DFT results

Crystal, System, Method, Remark, Average bond length around O [Å], Distance of O from the ideal lattice position [Å], Average nearest-neighbor distance of the replaced atom in the undoped crystal [Å]
bulk InP (F-43m) in which 1.56% of the phosphorus sites are occupied by oxygen (impurity density 3.1×10²⁰ cm⁻³), "neutral impurity centers of point symmetry -43m, periodically repeated, lattice vectors from the r2SCAN+rVV10 pristine crystal", r2SCAN, not checked against measurements, 2.304, 0.00, 2.549